Relaxed structures from a DFT study of these cases:
- N on Si's site with added H near the interface of Si3N4 on Si(001)
- N on Si's site near the interface of Si3N4 on Si(001)

They can include metastable forms and reference structures, such as a clean host or a free molecule. Learned potentials proposed many of the starting structures, and made any amorphous part.

A periodic cell (H19N73Si162, charge +1, net moment 1 μB), relaxed in r2SCAN:
254
Lattice="11.5491 0 0 0 11.5491 0 0.5542 0.4135 28.1478" pbc="T T T"
H 7.202 2.586 0.013
Si 6.566 8.966 0.036
N 6.87 3.556 0.069
N 11.414 5.045 0.099
N 6.567 10.655 0.131
H 0.109 6.016 0.256
N 4.048 3.968 0.476
N 4.164 0.239 0.577
Si 9.718 0.48 0.788
Si 9.924 4.586 0.973
Si 9.718 8.49 0.968
Si 2.49 3.484 1.145
Si 5.642 3.834 1.243
Si 2.555 11.539 1.236
Si 2.818 7.75 1.327
Si 5.652 11.432 1.415
Si 5.212 7.864 1.548
Si 9.96 2.4 2.204
Si 2.13 5.696 2.35
Si 9.767 6.421 2.376
Si 9.628 10.233 2.479
Si 5.987 1.936 2.595
Si 5.88 5.864 2.557
Si 2.164 9.662 2.576
Si 2.272 1.83 2.701
Si 5.717 9.698 2.943
Si 8.038 2.194 3.732
Si 0.184 6.096 3.692
Si 0.201 2.205 3.759
Si 7.891 6.112 3.808
Si 0.097 9.923 3.757
Si 3.942 5.837 3.93
Si 7.831 9.877 3.961
Si 4.136 1.957 4.072
Si 3.834 9.766 4.224
Si 0.161 0.288 5.15
Si 7.924 4.119 5.115
Si 0.18 4.155 5.097
Si 0.167 7.966 5.131
Si 7.883 0.29 5.236
Si 4.047 3.966 5.302
Si 7.887 7.957 5.308
Si 3.91 7.777 5.394
Si 3.998 0.136 5.511
Si 2.061 4.098 6.545
Si 9.825 4.126 6.5
Si 9.832 0.267 6.578
Si 6.018 4.058 6.562
Si 5.93 7.868 6.621
Si 9.887 7.951 6.628
Si 6.006 0.202 6.701
Si 1.98 0.291 6.665
Si 1.934 7.945 6.694
Si 9.796 2.223 7.896
Si 2.043 2.227 7.966
Si 5.971 2.171 7.979
Si 2.053 5.976 7.969
Si 5.966 5.95 7.966
Si 9.814 5.992 7.95
Si 5.967 9.771 7.99
Si 1.843 9.935 8.031
Si 9.994 9.93 7.998
N 11.696 10.165 9.035
Si 11.679 2.14 9.296
Si 4.002 2.17 9.289
Si 7.905 2.167 9.31
Si 11.713 5.856 9.332
Si 4.007 5.965 9.291
Si 7.886 5.958 9.317
Si 3.923 9.796 9.319
Si 7.962 9.763 9.352
H 11.682 9.312 9.647
Si 11.698 11.604 10.374
Si 4.018 0.195 10.587
Si 7.876 0.197 10.596
Si 3.995 4.073 10.682
Si 7.878 4.07 10.716
Si 4 7.847 10.701
Si 7.885 7.822 10.741
Si 11.714 3.997 10.764
Si 11.74 7.484 10.978
Si 2.05 11.653 11.849
Si 5.942 0.213 11.921
Si 9.835 11.573 11.86
Si 5.912 4.077 12.043
Si 2.113 4.035 12.102
Si 9.791 4.029 12.096
Si 5.918 7.83 12.091
Si 9.76 7.711 12.167
Si 2.164 7.755 12.19
Si 9.845 1.976 13.203
Si 2.112 2.019 13.294
Si 5.885 2.111 13.305
Si 9.805 9.722 13.343
Si 2.06 9.819 13.319
Si 5.973 9.861 13.275
Si 9.788 5.845 13.638
Si 2.158 5.855 13.65
Si 5.88 5.901 13.557
Si 7.878 1.961 14.486
Si 11.728 1.983 14.579
Si 4.038 10.003 14.564
Si 7.865 9.714 14.667
Si 11.705 9.751 14.714
Si 4.007 2.141 14.756
Si 7.794 5.802 14.939
Si 11.763 5.89 15.007
Si 4.042 5.886 15.14
Si 7.854 11.69 15.917
Si 4.115 8.198 15.968
Si 11.641 11.698 16.02
Si 4.012 0.253 16.125
Si 7.879 3.683 16.053
Si 11.724 3.751 16.089
Si 7.776 7.839 16.141
Si 11.838 7.954 16.251
Si 3.998 3.758 16.558
H 9.612 9.767 17.118
Si 9.684 0.653 17.283
Si 9.804 3.122 17.278
Si 9.739 8.281 17.311
Si 2.359 8.664 17.398
Si 6.033 11.673 17.386
Si 1.991 11.768 17.401
Si 5.909 8.507 17.456
Si 6.184 3.171 17.632
Si 1.814 3.284 17.731
N 6.078 10.106 18.173
N 2.108 10.23 18.258
N 6.292 1.517 18.453
N 1.629 1.62 18.479
N 2.771 7.418 18.545
N 5.659 7.351 18.726
H 6.379 6.635 18.781
N 9.815 3.976 18.859
N 6.661 4.307 18.919
N 1.346 4.508 18.929
H 11.588 7.166 18.902
H 6.802 10.069 18.902
N 4.026 5.082 19.422
Si 4.183 6.816 19.402
N 11.131 9.878 19.442
Si 9.928 11.143 19.407
Si 1.358 7.318 19.544
Si 9.82 8.704 19.618
Si 8.236 4.05 19.66
Si 11.34 4.234 19.751
Si 1.246 10.135 19.797
Si 0.787 1.354 20.053
N 8.746 10.068 20.122
N 10.672 0.861 20.224
Si 6.428 1.668 20.216
Si 5.38 4.284 20.17
Si 2.481 4.876 20.259
H 10.051 1.642 20.412
N 7.835 2.607 20.608
N 1.638 8.718 20.55
N 5.114 2.689 20.685
N 0.516 2.915 20.655
N 1.756 6.316 20.816
N 1.596 11.523 20.808
H 4.011 10.242 20.874
N 9.299 7.753 20.986
N 8.403 5.038 21.071
H 6.125 8.64 21.063
N 4.166 7.161 21.176
N 10.96 5.059 21.257
N 6.003 0.553 21.507
Si 2.589 7.713 21.532
N 5.795 5.089 21.645
H 6.533 5.779 21.583
Si 8.352 9.209 21.604
Si 9.603 6.141 21.675
N 6.627 9.209 21.744
N 3.107 4.362 21.807
N 3.997 10.389 21.885
Si 11.259 3.482 22.041
Si 8.307 3.582 21.987
Si 4.893 1.79 22.15
Si 4.302 5.691 22.204
Si 2.662 11.468 22.23
Si 5.708 10.565 22.295
N 3.179 1.57 22.36
N 9.793 2.772 22.377
H 11.603 8.77 22.493
Si 2.515 3.102 22.835
H 11.036 11.569 22.801
N 11.317 7.971 23.048
N 2.423 8.077 23.116
N 0.83 3.042 23.217
N 8.974 9.538 23.231
N 9.3 6.411 23.413
N 8 3.809 23.7
N 5.449 2.036 23.81
Si 9.827 8.082 23.828
N 2.107 10.839 23.808
N 10.902 11.526 23.811
N 8.23 0.944 23.855
Si 9.113 2.415 23.901
N 4.233 5.942 23.907
Si 1.113 7.429 23.933
N 6.059 10.824 24.004
N 1.368 5.786 24.084
H 4.448 7.928 24.242
Si 9.238 11.083 24.176
Si 2.677 9.247 24.317
Si 6.596 0.883 24.439
N 3.091 3.528 24.374
H 0.604 5.271 24.512
Si 8.396 5.326 24.474
Si 2.836 5.204 24.739
N 4.309 8.825 24.698
Si 11.99 2.75 24.841
Si 0.81 11.545 24.773
N 7.052 6.308 24.883
Si 5.505 5.644 25.015
N 10.282 2.517 25.074
Si 4.478 2.8 25.066
N 1.413 8.433 25.328
Si 5.563 9.776 25.29
N 1.301 1.493 25.535
N 10.105 8.399 25.556
N 5.25 4.143 25.794
N 11.949 4.091 25.906
N 8.822 10.845 25.857
N 9.109 4.886 26.014
N 11.902 10.719 26.147
N 6.584 1.012 26.185
N 3.934 1.739 26.316
Si 10.307 3.729 26.252
N 6.99 8.85 26.287
Si 11.672 9.041 26.261
Si 6.775 7.084 26.439
Si 8.83 9.233 26.353
N 2.822 5.344 26.482
N 4.759 10.583 26.531
N 5.199 6.529 26.564
Si 2.315 1.73 26.938
Si 8.01 0.401 27.027
Si 5.045 0.641 26.999
H 4.034 10.049 26.99
Si 4.452 5.073 27.068
Si 1.422 4.589 27.157
H 10.267 3.276 27.641
Si 8.586 5.101 27.682
N 7.789 6.597 27.695
Si 12.007 11.087 27.821
N 9.037 1.348 27.897
N 2.068 3.198 27.943
H 2.984 8.349 28.047
N 11.61 9.26 28.033
N 2.043 11.899 27.999
H 8.386 7.328 28.072
N 8.848 9.014 28.065

A periodic cell (H19N73Si162, charge +1, net moment 1 μB), relaxed in r2SCAN:
254
Lattice="11.5491 0 0 0 11.5491 0 0.5542 0.4135 28.1478" pbc="T T T"
H 7.217 2.537 0.014
Si 6.566 8.935 0.038
N 6.871 3.504 0.073
N 11.407 5.005 0.111
N 6.564 10.624 0.129
H 0.096 5.976 0.274
N 4.05 3.909 0.478
N 4.161 0.21 0.575
Si 9.716 0.443 0.794
Si 9.918 4.535 0.978
Si 9.72 8.456 0.965
Si 2.488 3.436 1.149
Si 5.643 3.773 1.247
Si 2.552 11.499 1.231
Si 2.821 7.702 1.323
Si 5.647 11.394 1.414
Si 5.217 7.821 1.552
Si 9.957 2.342 2.224
Si 2.13 5.638 2.335
Si 9.761 6.372 2.369
Si 5.88 5.799 2.53
Si 9.629 10.189 2.483
Si 5.984 1.869 2.624
Si 2.162 9.614 2.568
Si 2.265 1.776 2.708
Si 5.713 9.665 2.943
Si 0.18 6.013 3.672
Si 0.196 2.115 3.782
Si 8.045 2.107 3.761
Si 7.878 6.032 3.784
Si 0.096 9.854 3.759
Si 3.953 5.754 3.902
Si 7.829 9.827 3.961
Si 4.114 1.869 4.099
Si 3.828 9.715 4.223
Si 7.919 4.048 5.111
Si 0.177 4.076 5.094
Si 0.166 7.877 5.102
Si 0.161 0.193 5.189
Si 7.918 0.204 5.297
Si 4.046 3.894 5.295
Si 3.942 7.696 5.335
Si 7.853 7.878 5.257
Si 3.95 11.601 5.57
Si 2.061 3.98 6.536
Si 9.82 4.005 6.491
Si 9.839 7.795 6.538
Si 6.014 4.012 6.556
Si 1.981 7.793 6.606
Si 5.926 7.83 6.609
Si 9.884 0.102 6.681
Si 5.997 0.161 6.704
Si 1.918 0.125 6.776
Si 9.812 2.127 7.925
Si 2.063 5.874 7.929
Si 9.793 5.888 7.906
Si 2.029 2.134 7.993
Si 5.97 2.136 7.98
Si 5.962 5.915 7.951
Si 10.001 9.624 8.02
Si 5.963 9.742 7.986
Si 1.835 9.64 8.055
N 11.696 9.363 9.078
Si 7.905 2.147 9.311
Si 4.002 2.157 9.292
Si 11.682 2.285 9.343
Si 7.881 5.939 9.299
Si 11.706 5.947 9.264
Si 4.003 5.952 9.272
Si 7.956 9.716 9.348
Si 3.925 9.76 9.318
H 11.687 10.239 9.66
Si 11.714 7.938 10.465
Si 4.007 0.191 10.585
Si 7.898 0.182 10.587
Si 3.996 4.076 10.674
Si 7.875 4.067 10.707
Si 4.014 7.843 10.688
Si 7.855 7.81 10.73
Si 11.724 0.514 10.813
Si 11.715 4.164 10.762
Si 5.95 0.22 11.903
Si 2.143 0.274 12
Si 5.911 4.095 12.034
Si 2.063 7.925 12.002
Si 9.835 7.87 11.991
Si 9.768 11.71 11.99
Si 2.116 4.128 12.092
Si 9.789 4.111 12.081
Si 5.909 7.837 12.095
Si 5.884 2.135 13.296
Si 9.809 2.112 13.279
Si 9.806 9.782 13.337
Si 2.058 9.892 13.31
Si 5.974 9.879 13.267
Si 2.162 2.173 13.384
Si 5.878 5.928 13.547
Si 2.105 6.01 13.543
Si 9.832 5.989 13.532
Si 7.846 2.049 14.528
Si 11.733 2.049 14.598
Si 4.039 10.04 14.554
Si 7.866 9.756 14.659
Si 11.707 9.801 14.708
Si 4.047 2.227 14.8
Si 7.826 5.893 14.88
Si 11.759 5.959 14.965
Si 4.009 5.977 15.079
Si 7.858 11.74 15.909
Si 4.119 8.25 15.966
Si 11.642 11.747 16.017
Si 4.012 0.299 16.113
Si 7.881 3.785 16.059
Si 11.723 3.824 16.089
Si 7.774 7.892 16.135
Si 11.839 8.001 16.239
Si 4 3.845 16.566
H 9.61 9.807 17.127
Si 9.683 0.698 17.283
Si 9.803 3.179 17.275
Si 9.741 8.319 17.306
Si 2.36 8.696 17.395
Si 6.033 11.722 17.374
Si 1.995 11.803 17.395
Si 5.908 8.551 17.458
Si 6.183 3.253 17.635
Si 1.815 3.33 17.727
N 6.08 10.155 18.168
N 2.111 10.263 18.252
N 6.285 1.576 18.435
N 1.633 1.658 18.47
N 2.773 7.446 18.542
N 5.655 7.392 18.727
H 6.389 6.692 18.801
N 9.816 4.014 18.865
N 6.662 4.355 18.943
N 1.347 4.54 18.936
H 11.59 7.193 18.897
H 6.803 10.118 18.898
N 4.029 5.11 19.433
Si 4.184 6.845 19.405
N 11.135 9.898 19.434
Si 9.931 11.163 19.402
Si 1.36 7.343 19.54
Si 9.826 8.721 19.617
Si 8.239 4.079 19.669
Si 11.342 4.26 19.758
Si 1.248 10.16 19.79
Si 0.792 1.379 20.045
N 8.754 10.084 20.125
N 10.678 0.882 20.213
Si 6.427 1.696 20.206
Si 5.382 4.314 20.189
Si 2.482 4.902 20.265
H 10.057 1.662 20.399
N 1.641 8.744 20.547
N 7.839 2.624 20.6
N 5.119 2.714 20.694
N 0.518 2.936 20.652
N 1.755 6.343 20.816
N 1.6 11.546 20.802
H 4.011 10.262 20.866
N 9.304 7.762 20.984
H 6.134 8.662 21.038
N 8.405 5.05 21.087
N 4.167 7.182 21.182
N 10.963 5.072 21.27
N 6.003 0.565 21.492
Si 2.589 7.736 21.528
H 6.53 5.801 21.612
Si 8.356 9.216 21.602
N 5.791 5.111 21.668
Si 9.607 6.152 21.685
N 6.63 9.219 21.733
N 3.102 4.382 21.813
N 3.997 10.399 21.879
Si 11.26 3.488 22.043
Si 8.312 3.586 21.989
Si 4.898 1.799 22.149
Si 4.295 5.712 22.217
Si 2.663 11.479 22.227
Si 5.71 10.575 22.284
N 3.183 1.581 22.356
N 9.796 2.771 22.374
H 11.6 8.76 22.491
Si 2.517 3.111 22.834
H 11.032 11.561 22.8
N 11.315 7.963 23.048
N 2.419 8.078 23.115
N 0.832 3.04 23.215
N 8.973 9.533 23.233
N 9.295 6.41 23.421
N 8.001 3.8 23.702
N 5.451 2.028 23.812
Si 9.825 8.076 23.832
N 2.107 10.839 23.804
N 10.9 11.516 23.81
N 8.232 0.936 23.856
Si 9.116 2.406 23.897
N 4.226 5.944 23.924
Si 1.114 7.425 23.933
N 6.061 10.819 23.998
N 1.367 5.783 24.099
H 4.445 7.918 24.236
Si 9.237 11.073 24.178
Si 2.678 9.246 24.315
Si 6.597 0.876 24.441
N 3.091 3.524 24.376
H 0.602 5.271 24.528
Si 8.395 5.315 24.479
N 4.311 8.817 24.69
Si 11.994 2.74 24.838
Si 2.834 5.197 24.754
Si 0.807 11.534 24.772
N 7.049 6.291 24.892
Si 5.501 5.63 25.025
N 10.287 2.504 25.067
Si 4.475 2.787 25.067
N 1.415 8.43 25.327
Si 5.566 9.764 25.281
N 1.3 1.479 25.533
N 10.106 8.386 25.556
N 5.25 4.125 25.797
N 11.952 4.077 25.908
N 8.817 10.826 25.857
N 9.107 4.863 26.02
N 11.893 10.707 26.146
N 6.584 0.996 26.188
N 3.933 1.721 26.314
Si 10.311 3.71 26.251
N 6.991 8.826 26.289
Si 11.671 9.028 26.26
Si 8.828 9.213 26.354
N 2.824 5.32 26.499
Si 6.776 7.061 26.451
N 4.761 10.567 26.524
N 5.2 6.503 26.582
Si 2.313 1.704 26.937
Si 5.044 0.623 26.998
H 4.04 10.027 26.983
Si 8.007 11.925 27.03
Si 4.455 5.042 27.08
Si 1.423 4.56 27.167
H 10.272 3.239 27.635
Si 8.579 5.061 27.689
N 7.789 6.563 27.705
Si 12.004 11.064 27.822
N 9.036 1.317 27.904
N 2.063 3.164 27.947
H 2.994 8.303 28.041
N 11.61 9.238 28.03
N 2.043 11.869 27.993
H 8.395 7.289 28.078
N 8.849 8.985 28.065

A periodic cell (H19N73Si162, charge +2), relaxed in r2SCAN:
254
Lattice="11.5491 0 0 0 11.5491 0 0.5542 0.4135 28.1478" pbc="T T T"
H 7.201 2.585 0.01
Si 6.565 8.967 0.029
N 6.873 3.556 0.071
N 11.419 5.041 0.106
N 6.571 10.656 0.133
H 0.098 6.02 0.24
N 4.048 3.964 0.476
N 4.165 0.238 0.579
Si 9.724 0.477 0.785
Si 9.925 4.583 0.967
Si 9.718 8.489 0.96
Si 2.491 3.479 1.141
Si 5.641 3.832 1.241
Si 2.556 11.538 1.234
Si 2.818 7.748 1.321
Si 5.654 11.431 1.414
Si 5.212 7.865 1.544
Si 9.961 2.396 2.205
Si 2.13 5.694 2.343
Si 9.765 6.42 2.373
Si 9.63 10.224 2.482
Si 5.989 1.934 2.593
Si 5.879 5.865 2.551
Si 2.164 9.656 2.575
Si 2.274 1.828 2.703
Si 5.715 9.695 2.943
Si 8.04 2.191 3.731
Si 0.184 6.092 3.682
Si 0.203 2.202 3.757
Si 7.89 6.112 3.803
Si 0.097 9.922 3.755
Si 3.942 5.836 3.923
Si 7.828 9.878 3.959
Si 4.138 1.954 4.07
Si 3.832 9.767 4.224
Si 7.923 4.118 5.11
Si 0.18 4.155 5.093
Si 0.165 7.96 5.125
Si 0.161 0.284 5.151
Si 7.884 0.29 5.236
Si 4.05 3.965 5.295
Si 7.884 7.955 5.304
Si 3.91 7.772 5.393
Si 3.999 0.135 5.514
Si 2.063 4.088 6.537
Si 9.825 4.12 6.493
Si 9.833 0.263 6.581
Si 6.019 4.053 6.557
Si 5.929 7.868 6.619
Si 9.885 7.95 6.62
Si 6.008 0.2 6.701
Si 1.978 0.284 6.666
Si 1.93 7.937 6.687
Si 9.794 2.223 7.894
Si 9.796 5.987 7.94
Si 2.046 2.223 7.965
Si 5.971 2.169 7.977
Si 5.964 5.945 7.959
Si 2.068 5.965 7.96
Si 5.968 9.769 7.988
Si 1.846 9.928 8.033
Si 9.988 9.924 8.001
N 11.698 10.159 9.052
Si 4.003 2.168 9.288
Si 7.905 2.167 9.309
Si 11.68 2.162 9.291
Si 11.71 5.883 9.302
Si 4.011 5.961 9.29
Si 7.88 5.954 9.315
Si 3.924 9.797 9.316
Si 7.956 9.764 9.356
H 11.678 9.319 9.656
Si 11.702 11.618 10.384
Si 4.021 0.195 10.586
Si 7.873 0.198 10.596
Si 3.997 4.07 10.681
Si 7.872 4.067 10.716
Si 4.003 7.847 10.69
Si 7.872 7.817 10.733
Si 11.714 4.01 10.796
Si 11.738 7.341 11.07
Si 2.056 11.656 11.849
Si 5.942 0.215 11.921
Si 9.832 11.578 11.857
Si 5.91 4.078 12.045
Si 2.122 4.038 12.109
Si 9.781 4.034 12.102
Si 5.913 7.831 12.094
Si 9.744 7.721 12.167
Si 2.18 7.763 12.195
Si 9.844 1.973 13.207
Si 2.115 2.016 13.296
Si 5.882 2.112 13.305
Si 9.81 9.73 13.347
Si 2.054 9.827 13.325
Si 5.973 9.863 13.273
Si 5.875 5.904 13.556
Si 2.156 5.848 13.66
Si 9.793 5.835 13.65
Si 7.872 1.968 14.488
Si 11.729 1.99 14.579
Si 4.039 10.005 14.563
Si 7.863 9.717 14.665
Si 11.704 9.754 14.722
Si 4.008 2.147 14.758
Si 7.783 5.814 14.941
Si 11.765 5.897 15.019
Si 4.048 5.893 15.149
Si 7.859 11.692 15.915
Si 7.885 3.691 16.049
Si 4.116 8.205 15.971
Si 11.642 11.704 16.021
Si 4.013 0.257 16.123
Si 11.727 3.752 16.091
Si 7.778 7.848 16.144
Si 11.84 7.96 16.259
Si 3.995 3.764 16.559
H 9.614 9.771 17.111
Si 9.685 0.656 17.285
Si 9.805 3.127 17.28
Si 9.74 8.286 17.316
Si 2.362 8.669 17.403
Si 6.034 11.677 17.385
Si 1.994 11.771 17.404
Si 5.91 8.512 17.46
Si 6.187 3.176 17.635
Si 1.816 3.286 17.736
N 6.077 10.112 18.173
N 2.107 10.234 18.258
N 6.293 1.523 18.446
N 1.63 1.623 18.477
N 2.772 7.419 18.542
N 5.658 7.352 18.723
H 6.387 6.647 18.794
N 9.816 3.98 18.856
N 6.662 4.309 18.917
N 1.347 4.51 18.927
H 11.59 7.166 18.897
H 6.788 10.075 18.914
N 4.026 5.081 19.418
Si 4.183 6.816 19.402
N 11.131 9.88 19.439
Si 9.928 11.144 19.412
Si 1.358 7.318 19.544
Si 9.819 8.707 19.622
Si 8.237 4.053 19.66
Si 11.341 4.237 19.753
Si 1.245 10.137 19.799
Si 0.788 1.356 20.056
N 8.745 10.071 20.123
N 10.672 0.867 20.218
Si 6.431 1.669 20.218
Si 5.379 4.284 20.171
Si 2.482 4.876 20.26
H 10.051 1.645 20.417
N 1.639 8.718 20.547
N 7.837 2.608 20.604
N 5.114 2.688 20.681
N 0.518 2.918 20.655
N 1.758 6.316 20.815
N 1.595 11.525 20.808
H 4.012 10.245 20.873
N 9.297 7.754 20.985
N 8.404 5.04 21.069
H 6.118 8.629 21.076
N 4.168 7.161 21.174
N 10.96 5.061 21.257
N 6.004 0.553 21.505
Si 2.591 7.714 21.531
N 5.795 5.09 21.644
H 6.534 5.779 21.583
Si 8.349 9.209 21.606
Si 9.604 6.143 21.676
N 6.625 9.209 21.744
N 3.109 4.362 21.806
N 3.996 10.389 21.884
Si 11.259 3.483 22.042
Si 8.308 3.583 21.986
Si 4.893 1.79 22.149
Si 4.303 5.692 22.205
Si 2.663 11.468 22.231
Si 5.707 10.565 22.295
N 3.179 1.571 22.358
N 9.793 2.772 22.375
H 11.604 8.774 22.497
Si 2.515 3.102 22.836
H 11.037 11.569 22.801
N 11.317 7.971 23.045
N 2.423 8.076 23.115
N 0.83 3.042 23.217
N 8.974 9.539 23.231
N 9.299 6.412 23.411
N 8 3.81 23.699
N 5.45 2.037 23.809
Si 9.828 8.082 23.827
N 2.107 10.839 23.808
N 10.902 11.527 23.811
N 8.23 0.944 23.853
Si 9.113 2.415 23.899
N 4.233 5.942 23.908
Si 1.113 7.428 23.93
N 6.058 10.825 24.004
N 1.368 5.785 24.083
H 4.448 7.927 24.245
Si 9.239 11.083 24.174
Si 2.677 9.246 24.316
Si 6.596 0.884 24.437
N 3.091 3.528 24.375
H 0.603 5.27 24.508
Si 8.395 5.328 24.471
Si 2.836 5.203 24.739
N 4.309 8.826 24.699
Si 11.989 2.749 24.841
Si 0.811 11.544 24.772
N 7.052 6.31 24.883
Si 5.505 5.644 25.014
N 10.281 2.517 25.074
Si 4.479 2.801 25.065
N 1.413 8.431 25.326
Si 5.562 9.777 25.288
N 1.3 1.492 25.537
N 10.105 8.398 25.555
N 5.252 4.143 25.794
N 11.948 4.09 25.908
N 8.824 10.846 25.857
N 9.108 4.888 26.013
N 11.903 10.716 26.146
N 6.586 1.012 26.185
Si 10.306 3.73 26.249
N 3.935 1.739 26.317
N 6.991 8.851 26.288
Si 11.673 9.038 26.257
Si 8.831 9.233 26.349
Si 6.774 7.084 26.439
N 2.822 5.342 26.483
N 4.763 10.582 26.535
N 5.199 6.528 26.566
Si 2.316 1.729 26.936
Si 8.011 0.4 27.024
Si 5.046 0.642 26.998
H 4.029 10.052 26.983
Si 4.452 5.072 27.066
Si 1.423 4.587 27.156
H 10.257 3.279 27.64
Si 8.584 5.102 27.678
N 7.786 6.598 27.698
Si 12.011 11.08 27.819
N 9.038 1.343 27.903
N 2.067 3.195 27.944
H 2.982 8.348 28.042
N 11.613 9.256 28.032
N 2.043 11.898 28.001
H 8.387 7.328 28.07
N 8.848 9.014 28.063
